Simulation summary

At the r²SCAN+rVV10//rev-vdW-DF2 level, SiF on CsCl-structured RuSi(110), mixed Ru/Si termination (remark: the same calculation in rev-vdW-DF2 missed its lab check) shows a reaction energy to form it from the gases HF, SiH₄ and H₂ of -1.87 eV.

At the HSE06-D3(BJ)//r²SCAN+rVV10 level, the reaction Zr* + F* + C2H6(g) → Zr(C2H5)* + HF(g) at a top Zr atom (originally bonded to 6 F) on β-ZrF4(-111) (1.80 nm² cell) (remark: not checked against measurements) shows a reaction energy of ligand uptake of 2.27 eV.

At the r²SCAN on r²SCAN+rVV10 geometries level, one He atom in a-SiO₂ (normal density, bond-switching model) (bottleneck of one cell, ring = 7 Si + 7 O, d(bottleneck center–nearest atom) = 2.42 Å in the unperturbed host, guest–host d_min = 2.46 Å for He···O) (remark: the same calculation in r2SCAN+rVV10 missed its lab check on average over such films; the glass is a bond-switching model) shows a percolation barrier for permeation through the glass, measured from the free gas of 0.14 eV and a diffusion barrier (highest point on the lowest-barrier path through the glass, relative to the lowest-energy site) of 0.14 eV.

At the RPBE//r²SCAN+rVV10 level, the reaction OMe* + H* → MeOH (ligand's removal by adsorbed hydrogen; following MeOH → OMe* + H*) on bare Mo(110) surface (1.12 nm² simulation cell) (remark: not checked against measurements) shows a reaction energy to the separated products of 1.55 eV, an energy change of reaction up to the adsorbed products of 1.41 eV and an energy cost of desorbing the gaseous product from the surface of 0.14 eV.

At the B2GP-PLYP-D3(BJ)//ωB97X-D3(BJ) level, gas-phase negative ion formation via e⁻ + TaCl₃Br₂ → TaCl₃Br + Br⁻ (remark: not checked against measurements) shows a 0 K thermochemical threshold energy of -0.14 eV.

At the ωB97M-V/SMD//B3LYP-D4 level, the intermediate in the aqueous cleavage of the Ge-Si bond of Ge(SiH3)(OH)2-SiH3 (a cluster model of SiGe) by HF2⁻ (2 further explicit waters, etchant at 1 mol/L, associative path; at this point: adduct) shows a Wiberg bond index of the Ge–Si bond to the leaving group of 0.94, an IAO net charge q(Ge) of the central atom of 0.89 e, an IAO charge on the leaving Si of 0.40 e and a Wiberg index of the Ge–F bond just formed of 0.35.

At the r²SCAN+rVV10//rev-vdW-DF2 level, the reaction Mo((CH3)3CN)2(N(CH3)2)(NH3)* → Mo((CH3)3CN)2(NH3)* + N(CH3)2* on Mo/N-terminated β-Mo2N(001) (remark: the same calculation in rev-vdW-DF2 missed its lab check; the program warned about an electronic state; the barrier may be too low, as DFT didn't follow the whole path) shows an activation energy from the adsorbed reactant of 0.97 eV.

According to HSE06 on r²SCAN geometries, Bi_i in amorphous Si₃N₄ (defect charge -1, E_F at mid-gap, mean over cells (lowest-energy site in each)) (remark: not checked against measurements; a learned potential made the glass; the guest binds to a flaw of the glass in some cells) has a solution energy relative to an isolated Bi atom of 2.09 eV.

According to hybrid DFT (HSE06), Al on In's site with added H near the interface of amorphous Al2O3 on amorphous In3GaZn2O8 (0.1 Å into the amorphous Al2O3 from interface 1) (remark: one site in one model) has a net spin moment, q = +1 of 0.00 μ_B.

At the PBE0-D3(BJ)//ωB97X-D3(BJ) level, the gas-phase dissociation SiF2(OMe) → SiF2 + OCH3 (remark: not checked against measurements) shows a bond dissociation energy (BDE) at 0 K of 2.83 eV.

At the B2GP-PLYP-D3(BJ)//ωB97X-D3(BJ) level, the gas-phase dissociative ionization e⁻ + TaCl5(PMe3) → TaCl5 + PMe3⁺ + 2 e⁻ (remark: not checked against measurements) shows a 0 K thermochemical threshold energy of 9.28 eV.

According to B3LYP-D4/C-PCM with no outer waters, [TiO(C₄H₂O₄)(H₂O)₃] dissolved in water (distorted octahedral, singlet, ligand bound by 2 carboxyl O; ligand, in any protonation state: maleate) has an O–H bond length for the most positively charged H of 0.972 angstrom, a zero-point vibrational energy of 358.0 kJ/mol and a Ti coordination number of 6.